Relaxed structures from a DFT study of an O vacancy near the interface of orthorhombic HfO2(100) on amorphous SiO2

They can include metastable forms and reference structures, such as a clean host or a free molecule. Learned potentials proposed many of the starting structures, and made any amorphous part.

A reaction's end (H2Hf50O173Si37), relaxed in HSE06:
262
Lattice="11.2608 0 0 0.0512 11.2991 0 0 0 25.829" pbc="T T T"
O 9.645 7.956 0.025
O 11.169 10.201 0.045
O 6.72 1.059 0.153
O 2.873 5.994 0.157
O 4.941 7.625 0.221
O 9.276 1.899 0.312
O 0.343 6.75 0.33
O 7.239 8.826 0.268
O 4.862 4.123 0.437
O 2.449 10.901 0.392
Hf 2.4 1.815 0.954
Hf 9.08 4.102 0.964
Hf 1.091 4.946 0.971
Hf 3.55 9.278 1.095
Hf 11.254 8.554 1.199
Hf 4.617 5.858 1.286
Hf 6.81 10.666 1.262
Hf 10.425 0.587 1.44
Hf 5.88 2.772 1.366
Hf 8.193 7.36 1.409
O 4.224 1.578 1.79
O 8.759 10.685 1.756
O 10.871 3.685 1.858
O 6.553 6.162 1.884
O 1.857 8.407 1.902
O 7.674 3.301 2.432
O 2.017 3.366 2.443
O 5.321 10.029 2.406
O 0.946 1.067 2.454
O 8.858 5.571 2.576
O 4.156 7.854 2.647
O 9.89 7.881 2.561
O 6.466 0.991 2.724
O 3.214 5.539 2.657
O 10.997 10.168 2.679
O 0.727 6.1 2.948
O 5.296 3.965 3.044
O 7.483 8.614 2.993
O 3.024 10.654 3.022
O 9.773 1.6 3.115
Hf 4.6 0.483 3.603
Hf 0.266 2.811 3.614
Hf 7.035 5.068 3.644
Hf 2.423 7.27 3.611
Hf 9.243 9.633 3.716
Hf 7.924 1.782 4.02
Hf 3.423 4.026 4.012
Hf 10.269 6.257 4.015
Hf 5.638 8.529 3.966
Hf 1.268 10.807 3.979
O 3.489 1.934 4.463
O 10.31 4.202 4.52
O 5.802 6.47 4.482
O 1.264 8.724 4.508
O 8.077 11.032 4.535
O 0.518 1.254 5.02
O 9.543 8.049 5.048
O 5.05 10.289 5.022
O 7.277 3.53 5.058
O 2.746 5.776 5.114
O 1.677 3.507 5.213
O 8.438 5.781 5.187
O 6.161 1.265 5.305
O 3.937 8.019 5.25
O 10.686 10.308 5.253
O 9.137 1.995 5.748
O 4.655 4.218 5.723
O 0.178 6.486 5.727
O 6.932 8.769 5.673
O 2.462 11.01 5.718
Hf 2.299 1.757 6.265
Hf 9.075 4.046 6.271
Hf 4.555 6.286 6.264
Hf 0.098 8.571 6.263
Hf 6.822 10.821 6.271
Hf 10.324 0.597 6.598
Hf 1.361 5.088 6.646
Hf 8.101 7.378 6.573
Hf 3.636 9.602 6.617
Hf 5.832 2.832 6.656
O 6.404 6.184 7.094
O 1.927 8.477 7.146
O 4.117 1.697 7.179
O 10.901 3.942 7.156
O 8.64 10.751 7.167
O 0.832 1.098 7.582
O 9.878 7.909 7.62
O 7.614 3.401 7.705
O 3.154 5.598 7.691
O 5.405 10.152 7.653
O 8.769 5.642 7.783
O 11.003 10.146 7.811
O 6.499 1.119 7.946
O 1.965 3.342 7.899
O 4.27 7.9 7.86
O 0.801 6.213 8.347
O 7.507 8.459 8.321
O 9.736 1.731 8.387
O 5.248 3.906 8.412
O 3.074 10.735 8.357
Hf 6.937 5.187 8.848
Hf 4.721 0.583 8.945
Hf 0.17 2.844 8.92
Hf 2.537 7.347 8.913
Hf 9.191 9.671 8.861
Hf 10.199 6.377 9.14
Hf 1.229 10.76 9.139
Hf 7.904 1.9 9.319
Hf 3.4 3.981 9.288
Hf 5.676 8.591 9.299
O 5.649 6.462 9.688
O 1.272 8.721 9.667
O 10.3 4.334 9.784
O 3.467 1.887 9.899
O 8.322 11.237 9.943
O 0.587 1.186 10.087
O 9.623 8.117 10.194
O 5.11 10.356 10.246
O 2.752 5.761 10.288
O 8.398 5.96 10.328
O 10.687 10.307 10.339
O 7.262 3.71 10.395
O 6.181 1.385 10.599
O 1.586 3.5 10.623
O 3.931 8.058 10.576
O 7.101 9.008 10.836
O 4.531 4.109 11.008
O 0.036 6.538 10.987
O 9.138 2.247 11.074
O 2.317 10.83 11.118
Hf 9.04 4.304 11.444
Hf 0.161 8.633 11.427
Hf 2.151 1.555 11.463
Hf 4.516 6.168 11.544
Hf 9.945 0.437 11.606
Hf 6.731 10.893 11.618
Hf 8.28 7.594 11.771
Hf 1.238 5.253 11.862
Hf 6.008 3.176 12.027
O 6.467 6.579 12.051
Hf 3.417 9.408 12.241
O 1.841 8.233 12.298
O 10.784 4.018 12.499
O 0.266 1.517 12.564
O 8.395 11.224 12.575
O 2.988 5.772 12.913
O 8.841 5.886 12.905
O 9.903 8.218 12.868
O 10.934 10.361 12.898
O 3.411 1.292 12.987
H 5.328 4.743 12.952
O 5.136 10.591 12.995
O 7.603 3.869 13.167
O 4.643 7.752 13.183
O 5.948 1.622 13.26
Si 0.185 2.872 13.404
O 1.758 3.368 13.383
O 7.297 8.473 13.421
Si 6.174 7.363 13.504
O 0.73 5.979 13.713
Si 4.708 0.704 13.756
H 4.191 3.521 14.023
Si 10.327 9.33 13.997
Si 7.903 5.235 14.071
O 2.779 9.905 14.104
Si 2.18 6.188 14.341
O 6.63 6.165 14.541
Si 2.868 3.557 14.623
O 10.825 2.649 14.829
O 0.351 8.811 14.801
Si 1.931 9.009 15.122
O 9.195 9.639 15.114
O 2.545 7.507 15.162
O 2.581 4.962 15.338
O 4.616 0.752 15.392
O 8.757 5.014 15.416
O 2.62 2.348 15.662
O 0.292 0.323 15.965
Si 10.891 1.767 16.181
Si 3.959 1.836 16.417
O 9.488 7.388 16.414
O 4.871 3.197 16.545
O 9.353 1.547 16.611
Si 9.198 8.973 16.605
O 1.856 9.621 16.641
Si 9.375 5.809 16.691
O 10.758 5.074 17.093
Si 0.582 10.491 17.12
O 7.347 3.095 17.243
O 0.411 2.642 17.288
O 7.773 9.172 17.408
O 10.454 9.662 17.382
Si 5.907 3.628 17.712
Si 8.54 2.204 17.834
O 3.635 1.356 17.928
O 8.511 5.592 18.017
Si 10.956 3.828 18.118
O 5.983 5.201 18.106
O 0.924 11.298 18.484
O 7.914 1.015 18.714
O 9.571 3.153 18.659
Si 7.044 8.926 18.867
O 5.475 2.81 19.031
Si 7.247 5.826 18.951
O 5.429 9.073 19.161
O 7.26 7.391 19.266
Si 4.222 1.858 19.367
O 0.591 4.283 19.356
O 1.216 6.871 19.667
O 7.766 9.947 19.889
Si 0.31 10.932 19.932
Si 8.392 0.106 19.956
O 10.025 11.29 19.951
O 0.506 9.351 20.053
O 4.755 0.58 20.164
O 3.247 2.646 20.407
O 7.392 5.056 20.357
Si 1.109 5.409 20.358
O 3.042 8.69 20.367
Si 1.503 8.209 20.539
Si 4.647 8.777 20.575
O 2.584 5.083 20.892
O 0.95 0.435 21.134
O 5.027 4.361 21.215
O 7.993 0.864 21.297
O 5.164 7.432 21.319
Si 3.518 3.904 21.427
Si 4.679 0.178 21.732
Si 6.542 4.614 21.655
O 0.151 5.503 21.663
O 5.005 9.901 21.689
O 1.037 7.924 22.067
O 7.186 3.252 22.211
O 3.242 0.458 22.346
Si 7.228 1.664 22.43
Si 1.668 0.656 22.547
O 5.752 1.031 22.585
O 6.488 5.771 22.79
Si 0.435 6.61 22.816
Si 5.45 7.017 22.861
O 3.318 3.678 23.022
O 1.358 2.123 23.152
O 4.08 6.681 23.631
O 10.344 6.749 23.678
O 6.161 8.21 23.722
O 1.239 10.866 23.657
O 8.099 1.439 23.776
O 1.607 6.217 23.837
Si 2.481 2.834 24.125
Si 2.819 6.942 24.645
O 3.294 1.725 24.946
O 2.656 8.464 25.157
Si 5.867 8.66 25.227
Si 1.149 11.046 25.241
Si 7.909 1.917 25.276
Si 10.145 6.414 25.264
O 1.859 3.553 25.496
O 10.637 4.771 25.522
O 7.411 3.408 25.641
O 5.2 10.082 25.624
O 0.584 1.208 25.765
O 8.601 5.869 25.81

A reaction's end (Hf50O173Si37), relaxed in HSE06:
260
Lattice="11.2608 0 0 0.0512 11.2991 0 0 0 25.829" pbc="T T T"
O 9.642 7.974 0.013
O 11.161 10.226 0.041
O 6.709 1.079 0.154
O 2.871 6.013 0.165
O 4.935 7.646 0.22
O 9.268 1.907 0.286
O 0.335 6.766 0.329
O 7.235 8.847 0.267
O 4.868 4.15 0.431
O 2.442 10.921 0.385
Hf 2.397 1.838 0.945
Hf 9.072 4.116 0.95
Hf 1.086 4.958 0.955
Hf 3.542 9.294 1.085
Hf 11.248 8.576 1.191
Hf 4.616 5.879 1.291
Hf 6.803 10.686 1.261
Hf 10.418 0.613 1.433
Hf 5.878 2.793 1.358
Hf 8.192 7.381 1.404
O 4.219 1.606 1.788
O 10.862 3.7 1.846
O 8.753 10.711 1.754
O 6.551 6.192 1.883
O 1.849 8.431 1.898
O 0.939 1.095 2.45
O 7.668 3.325 2.422
O 2.011 3.396 2.432
O 5.311 10.056 2.401
O 8.853 5.593 2.575
O 4.148 7.881 2.643
O 9.884 7.907 2.556
O 6.458 1.017 2.727
O 3.213 5.568 2.661
O 10.99 10.194 2.673
O 0.72 6.12 2.946
O 5.293 3.998 3.038
O 7.477 8.644 2.987
O 3.014 10.685 3.021
O 9.764 1.625 3.112
Hf 4.587 0.511 3.597
Hf 0.259 2.84 3.607
Hf 7.031 5.096 3.643
Hf 2.413 7.298 3.609
Hf 9.236 9.661 3.709
Hf 7.918 1.81 4.019
Hf 3.421 4.058 4.012
Hf 10.264 6.279 4.013
Hf 5.632 8.558 3.96
Hf 1.257 10.836 3.976
O 3.488 1.967 4.463
O 10.301 4.225 4.521
O 5.804 6.502 4.482
O 1.249 8.753 4.504
O 8.069 11.059 4.531
O 0.511 1.286 5.017
O 9.531 8.078 5.048
O 5.047 10.32 5.014
O 7.274 3.56 5.056
O 2.742 5.806 5.111
O 1.669 3.539 5.207
O 8.436 5.808 5.2
O 3.927 8.053 5.24
O 10.674 10.341 5.249
O 6.162 1.299 5.317
O 4.653 4.25 5.725
O 0.173 6.516 5.722
O 6.922 8.794 5.678
O 2.456 11.049 5.714
O 9.128 2.025 5.755
Hf 2.292 1.795 6.261
Hf 9.067 4.073 6.28
Hf 4.554 6.324 6.264
Hf 0.071 8.601 6.256
Hf 6.824 10.85 6.268
Hf 10.319 0.629 6.602
Hf 1.357 5.116 6.643
Hf 8.085 7.4 6.584
Hf 3.632 9.64 6.599
Hf 5.831 2.869 6.66
O 6.397 6.205 7.109
O 1.911 8.521 7.127
O 4.108 1.738 7.182
O 10.897 3.962 7.161
O 8.636 10.792 7.167
O 0.826 1.14 7.583
O 9.862 7.932 7.63
O 5.387 10.205 7.636
O 7.606 3.429 7.71
O 3.141 5.645 7.675
O 8.747 5.668 7.815
O 4.263 7.945 7.837
O 10.993 10.178 7.803
O 1.99 3.379 7.897
O 6.488 1.159 7.96
O 0.766 6.234 8.339
O 7.498 8.53 8.324
O 9.736 1.739 8.416
O 5.237 3.943 8.435
O 3.063 10.778 8.362
Hf 4.707 0.636 8.932
Hf 0.185 2.874 8.919
Hf 6.925 5.199 8.888
Hf 2.495 7.402 8.858
Hf 9.191 9.699 8.863
Hf 1.215 10.784 9.144
Hf 10.173 6.39 9.171
Hf 7.906 1.908 9.331
Hf 3.401 4.025 9.325
Hf 5.678 8.675 9.272
O 1.2 8.729 9.64
O 5.677 6.572 9.674
O 10.255 4.321 9.808
O 8.237 11.214 9.942
O 3.519 1.957 9.974
O 0.617 1.224 10.093
O 2.736 5.815 10.228
O 9.56 8.129 10.215
O 5.148 10.438 10.227
O 10.66 10.339 10.342
O 7.254 3.698 10.405
O 8.378 5.942 10.375
O 3.869 8.181 10.502
O 6.165 1.449 10.615
O 1.582 3.541 10.552
O 6.98 8.927 10.943
O 11.266 6.527 11.007
O 9.098 2.2 11.138
O 4.599 4.271 11.097
O 2.242 10.822 11.095
Hf 4.442 6.405 11.413
Hf 0.122 8.627 11.416
Hf 2.15 1.572 11.491
Hf 9.017 4.252 11.476
Hf 9.954 0.415 11.668
Hf 6.709 10.915 11.652
Hf 1.245 5.237 11.844
Hf 8.204 7.527 11.819
Hf 5.89 3.026 12.03
O 6.356 6.358 12.137
O 1.816 8.224 12.269
Hf 3.328 9.49 12.295
O 10.817 3.971 12.493
O 0.28 1.478 12.599
O 8.425 11.083 12.575
O 3.017 5.817 12.779
O 3.454 0.973 12.918
O 9.869 8.14 12.862
O 10.949 10.275 12.91
O 8.741 5.769 12.961
O 6.033 1.325 13.133
O 1.93 3.266 13.145
O 4.604 7.746 13.127
O 5.182 10.372 13.055
O 7.371 3.804 13.212
Si 0.33 2.878 13.396
Si 6.08 7.229 13.545
O 7.278 8.256 13.517
Si 4.765 0.515 13.766
O 0.847 5.768 13.781
Si 10.32 9.235 13.998
Si 7.765 5.143 14.121
Si 3.408 3.464 14.195
O 2.728 9.816 14.172
Si 2.333 6.05 14.308
O 6.441 6.011 14.593
O 0.331 8.674 14.8
O 11.048 2.686 14.853
O 3.044 4.827 15.067
O 9.194 9.579 15.103
O 2.558 7.381 15.175
Si 1.901 8.865 15.163
O 4.738 0.648 15.39
O 2.879 2.363 15.352
O 8.651 4.978 15.456
O 0.401 0.287 15.965
Si 11.06 1.763 16.175
Si 4.058 1.839 16.305
O 9.487 7.334 16.418
O 5.052 3.134 16.475
O 9.501 1.572 16.564
Si 9.198 8.924 16.599
Si 9.377 5.751 16.693
O 1.813 9.481 16.679
O 10.769 4.99 17.018
Si 0.591 10.44 17.125
O 0.57 2.62 17.305
O 7.475 3.07 17.272
O 7.775 9.138 17.394
O 10.44 9.647 17.367
Si 6.012 3.57 17.696
O 3.619 1.43 17.82
Si 8.671 2.161 17.811
Si 11.049 3.797 18.093
O 6.069 5.143 18.105
O 8.604 5.558 18.082
O 0.919 11.262 18.484
O 8.029 0.943 18.64
O 9.699 3.081 18.669
Si 7.057 8.9 18.856
O 5.523 2.747 18.994
Si 7.303 5.796 18.966
O 5.444 9.051 19.145
Si 4.206 1.863 19.285
O 0.658 4.32 19.319
O 7.277 7.366 19.252
O 1.259 6.886 19.668
Si 8.417 0.08 19.941
O 7.775 9.928 19.877
Si 0.329 10.918 19.946
O 10.043 11.246 20.025
O 4.654 0.548 20.085
O 0.527 9.342 20.081
O 3.266 2.675 20.345
O 7.439 5.064 20.392
Si 1.152 5.424 20.352
O 3.069 8.71 20.379
Si 1.539 8.212 20.554
Si 4.674 8.784 20.568
O 2.623 5.102 20.901
O 0.982 0.452 21.118
O 7.971 0.895 21.236
O 5.067 4.344 21.19
O 5.179 7.442 21.324
Si 3.552 3.902 21.397
O 0.179 5.504 21.649
Si 4.663 0.193 21.666
Si 6.566 4.621 21.67
O 5.051 9.926 21.657
O 1.079 7.914 22.082
O 7.223 3.272 22.242
O 3.25 0.443 22.348
Si 7.224 1.677 22.394
Si 1.68 0.664 22.54
O 5.726 1.089 22.487
O 6.479 5.774 22.807
Si 0.451 6.603 22.814
Si 5.45 7.026 22.866
O 3.35 3.664 22.993
O 1.375 2.134 23.143
O 4.075 6.697 23.63
O 10.353 6.755 23.667
O 6.16 8.222 23.724
O 1.23 10.883 23.651
O 8.058 1.404 23.759
O 1.607 6.202 23.852
Si 2.501 2.847 24.109
Si 2.815 6.951 24.646
O 3.306 1.743 24.945
O 2.646 8.475 25.153
Si 5.863 8.679 25.226
Si 1.141 11.067 25.235
Si 7.896 1.922 25.253
Si 10.143 6.43 25.255
O 1.868 3.574 25.476
O 10.632 4.785 25.511
O 7.41 3.419 25.618
O 5.195 10.1 25.62
O 0.582 1.232 25.758
O 8.598 5.887 25.806
